First-principles data

Q: What does r2SCAN give for an O atom (bonded to 2 Ga and 1 Zn; to 3 Ga without the defect; 2.50 Å from the defect) at an O vacancy (charge +2; the missing O was bonded to 1 Ga and 2 Zn; nearest metals Zn at 2.1 Å, Ga at 2.5 Å, Zn at 2.5 Å, Ga at 2.6 Å and Ga at 3.7 Å) in amorphous Ga-Zn-O with Ga:Zn = 1:2 (remark: such values missed their lab check; a learned potential made the glass)?
A: The C_Q (e²qQ/h) of ¹⁷O is 4.19 MHz and the quadrupole asymmetry parameter η is 0.41.

Task: estimate the r2SCAN+SOC + Boltzmann transport with a constant relaxation time result for La5Ni2Al3 in Cmcm (r2SCAN-optimized geometry with lattice parameters b < c < a) (remark: the same calculation in r2SCAN missed its lab check on Hall coefficients for a constant mean free path; the mean Hall coefficient's sign depends on the scattering that is assumed).
Answer: ordinary R_H at 295 K (H ∥ a, low-field limit, negative if electron-like) 1.33 ×10⁻¹⁰ m³/C, ordinary Hall effect (OHE) coefficient in a weak b-axis magnetic field at 295 K (negative for electrons) -6.60 ×10⁻¹⁰ m³/C, weak-field ordinary Hall constant at 295 K for a c-axis field (positive if hole-like) -0.356 ×10⁻¹⁰ m³/C and orientation-averaged normal Hall coefficient at 295 K (low field, negative for n-type conduction) -1.88 ×10⁻¹⁰ m³/C

Task: estimate the r2SCAN result for an O atom (bonded to 1 Ga and 3 Zn; 3.22 Å from the defect) at interstitial H (charge +1; as a hydroxyl; nearest metals Zn at 2.4 Å, Zn at 2.5 Å, Zn at 2.5 Å, Zn at 2.6 Å and Zn at 2.6 Å) in amorphous Ga-Zn-O with Ga:Zn = 1:5 (remark: not checked against measurements; a learned potential made the glass; without the cell's charged background, about 0.2 eV higher per unit of positive charge; with the core hole its sign may differ).
Answer: O 1s binding energy shift in the initial-state approximation, relative to the O mean in the pristine film 0.23 eV and initial-state oxygen 1s core-electron binding energy minus that of the same atom without the defect -0.01 eV

Q: What does CCSD(T)//ωB97X-D3(BJ) give for the gas-phase dissociation AlCl(OEt) → Al(OEt) + Cl (remark: not checked against measurements)?
A: The bond strength (BDE, 0 K) is 2.94 eV.

Q: What does r2SCAN ΔSCF give for a nitrogen–boron divacancy (V_{N}–V_{B}) in hexagonal BN (at the measured lattice, charge 0, atom: B with 2 N at 1.44 to 1.49 Å and 1 B at 1.94 Å, 1.3 Å from the defect) (remark: such values missed their lab check, which had only other elements)?
A: The change in boron 1s binding energy from its perfect-crystal value is -0.28 eV, the initial-state contribution to the B 1s core-level shift relative to the perfect crystal is 0.26 eV and the final-state term of the B 1s CLS (referenced to the defect-free bulk) is -0.54 eV.

Q: What does r2SCAN+rVV10 give for the removal of one surface atom as InCl3(g) on Cl-covered InP(110) at a coverage of 2.7 Cl atoms/nm², starting from the clean surface (surface unit cell of 1.47 nm²) (remark: not checked against measurements; a rebuilt layer, which a real surface needn't reach; an upper bound)?
A: The ΔE_rem (minimum over sites found, any ligands supplied by the surface) is 4.53 eV.

Q: What does HSE06-D3(BJ)//r2SCAN+rVV10 with a ωB97M-V cluster correction give for the reaction Si-H* + AlMe2Cl → Si-AlMeCl* + CH4 (ligand exchange on a hydrogen-ended surface) on (2×1) dimer reconstruction of silicon (100) bearing one chemisorbed hydrogen atom on each dimer atom (1.18 nm² surface cell) (remark: not checked against measurements)?
A: The barrier height ΔE‡ referenced to the adsorbed reactant state is 1.46 eV, the barrier height measured from the separated reactants is 0.81 eV, the activation barrier for the reverse reaction, starting from the adsorbed products is 1.64 eV and the overall barrier height including desorption, max(E_j − E_i) over all states i and later states j is 1.46 eV.

Q: What does ωB97X-D3(BJ) give for gaseous Ge(OEt) (name: ethoxogermanium)?
A: The zero-point energy correction is 1.912 eV.